r²SCAN+rVV10 predicts that Ge2Sb2TeI5 (P3m1) has a formation energy from the elements of -0.26 eV/atom.

r²SCAN linear response gives K2NiPtF6 (P4/m) a magnon velocity from linear response of 74.7 km/s.

r²SCAN+D4 gives a (010)-oriented surface of phosphorus oxynitride (Pca21) an ionization potential (IP) of 10.36 eV.

r²SCAN+U predicts that K2NiPdF6 (C2/m) has a formation energy from the elements of -2.37 eV/atom.